First-principles data

compound & symmetry & theory & remark & computed E_gap [eV] \\
\hline
Ag3(NO3)2(N3) & No. 36 & HSE06 & - & 3.6 \\
Er2PoS2 & No. 71 & HSE06 & 4f levels left out & 2.1 \\
Ag7S2ClF2 & No. 44 & HSE06 & - & 1.3 \\
NiRuRh2 & Pmmm & HSE06 & - & 0.0 \\
Ca3MoO6 & No. 148 & GW (G0W0@r2SCAN) & - & 4.6 \\
Th3AmO8 & R-3m & HSE06 & - & 2.2 \\
Mg2CdBr6·12H2O & No. 148 & HSE06 & - & 4.9 \\
BaLaTi2O5 & No. 123 & HSE06 & - & 0.0 \\